First-principles data

Within DFT (PBEsol), a BaAu3Si(100) slab (I4mm, tetragonal) (9.3 Å thin film) is found to have a work function Φ of 3.63 eV.
The (010) surface of Ba6PdAg5 (Cmmm) (16.7 Å film) was studied in HISS, where its work function Φ equals 2.33 eV.
Within OFR2, a CaPtPdGa5(100) slab (Imm2, orthorhombic) (9.8 Å thin film) is found to have a work function Φ of 4.07 eV.
Within DFT (PBEsol), the (10-10) surface of NbRuCo (P63/mmc) (14.5 Å film) is found to have a work function Φ of 4.04 eV.
Within DFT (PBEsol), a TiV3(100) slab (P4/nmm, tetragonal) (8.9 Å thin film) is found to have a work function Φ of 3.67 eV.
Within DFT (PBEsol), a (110) film of TiNbVIr (about 13 Å thick, with Pt for the outermost Ir) is found to have a work function Φ of 4.49 eV.
The (100) surface of RuCo2CuAl4 (I4/mmm) (9.8 Å film) was studied in HSE03 (remark: doubtful), where its work function Φ equals 4.86 eV.
Within DFT (LDA), the (100) surface of HfAu5 (C2/m) (13.2 Å film) is found to have a work function Φ of 4.94 eV.
Within hybrid DFT (HSE06), the (110) surface of RuCo4Ni (Amm2) (4.3 Å film) is found to have a work function Φ of 4.29 eV.
Within DFT (r2SCAN), the (010) surface of Y4CuIn (P21/m) (10.4 Å film) is found to have a work function Φ of 2.59 eV.
The (110) surface of Ti2TaSb (P4/mmm) (7.3 Å film) was studied in SOGGA, where its work function Φ equals 4.24 eV.
Within hybrid DFT (HSE06), the (10-10) surface of LaNi2In (P63/mmc) (11.5 Å film) is found to have a work function Φ of 3.28 eV.
Within DFT (r2SCAN), the (11-20) surface of Ba2ZnAl (R3m) (4.5 Å film) is found to have a work function Φ of 2.40 eV.
a MgAg8Sn2(110) slab (C2/m, monoclinic) (7.9 Å thin film) was studied in hybrid DFT (HSE06), where its work function Φ equals 4.15 eV.
Within DFT (PBEsol), a Si3CGe2(11-20) slab (P3m1, trigonal) (5.5 Å thin film) is found to have a work function Φ of 4.84 eV.
Within DFT (LDA), a TiPdAu(100) slab (I4mm, tetragonal) (8.3 Å thin film) is found to have a work function Φ of 4.15 eV.
Within hybrid DFT (HSE06), a Zr4InGeN2(11-20) slab (P-6m2, hexagonal) (6.5 Å thin film) is found to have a work function Φ of 3.32 eV.
Within r²SCAN+SOC, an AlSnS2(100) slab (I4/mcm, tetragonal) (7.8 Å thin film) is found to have a work function Φ of 3.78 eV.
Within TM, a ScAu3(001) slab (Pmmn, orthorhombic) (14.9 Å thin film) is found to have a work function Φ of 4.44 eV.
Within HISS, a neutral missing S atom in a sheet of Ta2CS2 (tantalum carbosulfide) (supercell of 35 atoms) (remark: doubtful) is found to have a work function Φ of 5.63 eV.
a RuIr4(100) slab (I4/m, tetragonal) (6.0 Å thin film) was studied in MGGAC, where its work function Φ equals 5.04 eV.
Within DFT (PBEsol), a (100)-oriented film of WMoCr (around 9 Å in thickness, indices relative to the ordered structure's axes, outermost Cr exchanged for Mn) is found to have a work function Φ of 4.09 eV.
a LaRuIrB2(100) slab (I-4m2, tetragonal) (5.9 Å thin film) was studied in DFT (PBEsol), where its work function Φ equals 4.22 eV.
The (110) surface of Ag5Ga4 (I4/mmm) (7.0 Å film) was studied in GAM, where its work function Φ equals 4.18 eV.
Within r²SCAN+SOC, a MgPd2(001) slab (Pnma, orthorhombic) (16.2 Å thin film) is found to have a work function Φ of 4.06 eV.
Within rVV10, a 2D sheet of NbMo4SSe9 (Cm, monoclinic) (1L) (remark: doubtful) is found to have a work function Φ of 5.54 eV.
Within DFT (PBEsol), a GdCr2Si2(100) slab (I4/mmm, tetragonal) (7.6 Å thin film) (remark: doubtful) is found to have a work function Φ of 4.28 eV.
Within DFT (r2SCAN), a Cr2MoVN4(11-20) slab (P-6m2, hexagonal) (5.5 Å thin film) is found to have a work function Φ of 4.18 eV.
a NiAuSn2(100) slab (Pmmn, orthorhombic) (3.8 Å thin film) was studied in hybrid DFT (HSE06), where its work function Φ equals 4.53 eV.
Within DFT (r2SCAN), a TiRu6Al5(010) slab (Cmmm, orthorhombic) (6.3 Å thin film) is found to have a work function Φ of 4.70 eV.
an AuPd2InSn2(10-10) slab (P-3m1, trigonal) (4.0 Å thin film) was studied in r²SCAN+SOC, where its work function Φ equals 4.47 eV.
Within DFT (r2SCAN), the (11-20) surface of CoPdSi4 (R-3m) (5.8 Å film) (remark: doubtful: the cell's symmetry or starting geometry may have kept it from a lower structure) is found to have a work function Φ of 4.89 eV.